r2SCAN run on TiN on 2.2 nm HfO2 and 0.7 nm SiO2, cap plane with 3 Sc, second plane with 2 O finished: gate threshold voltage = -0.281 V, log₁₀ J_g = -2.98 A/cm², channel charge density = 14.9 10¹²/cm², Φ_m,eff = 3.93 eV
r2SCAN run on TiC electrode on HfO2/SiO2 (2.1 nm/0.5 nm) with 2 cap-plane Zr, 3 oxygen-plane and 4 contact-plane vacancies, and the second plane containing both 2 N and 1 O finished: gate threshold voltage = 0.0476 V, log₁₀ J_g = -2.93 A/cm², Φ_m,eff = 4.25 eV